r²SCAN+rVV10 gives NiBaGe2 in #166 a volume of 21.7 Å³/atom.

DFT (PBEsol) predicts that the (110) surface of MnRh2Al in Fm-3m (4.2 Å film) has a net moment of 1.05 μB/atom.

HSE06 hybrid DFT predicts that the GaCu2Ca2(100) surface in #71 (6.3 Å film) (remark: doubtful) has a density of states within about 0.2 eV of the Fermi level of 0.426 states/eV per atom.

PET-OMat-S (machine-learned potential) predicts that bismuth substituting for antimony (Bi(Sb)) (next to 2 Y and 4 Zr) in ZrY2Sb3 in #139 (1 in 15) has a substitution energy of 0.55 eV.